With CCSD(T)//ωB97X-D3(BJ), we obtain for the electron-impact fragmentation of SbOCl2 gas into the cation SbCl2⁺ and the atomic anion O⁻ (remark: not checked against measurements) a 0 K thermochemical threshold energy of 9.83 eV.
Calculations on the gas-phase ion-pair formation e⁻ + Hmmp → mmp⁺ (rearranged) + H⁻ + e⁻ (parent molecule: 1-methoxy-2-methyl-2-propanol, mmp: 1-methoxy-2-methyl-2-propoxyl radical) with r2SCAN-D4//ωB97X-D3(BJ) (remark: not checked against measurements) yield a 0 K thermochemical threshold energy of 9.15 eV.